crystal & symmetry & theory & ρ [g/cm³] & decomposition energy ΔE_d (compound minus competing phases) [meV atom⁻¹] \\
\hline
Fe₃VO₆ & C2 & r2SCAN+U & 4.79 & 34 \\